Simulation summary

Cd3S2Se [P3m1], neutral native Cd interstitial, 36-atom simulation cell, with respect to the elemental phases
functional: PBE
E_form: 1.8 eV